Simulation summary

Ga₂Sr₄O₆Te in I4/mmm, No. 139 by r2SCAN+rVV10 -> bulk modulus 98 GPa
Al₈Fe₃ in C2/c, No. 15 by r2SCAN -> bulk modulus 114 GPa
CuZr4Sn3Te4 in P-42m by PBEsol -> bulk modulus 97 GPa
Ti3Re2AuHg in P4/mmm by r2SCAN -> bulk modulus 173 GPa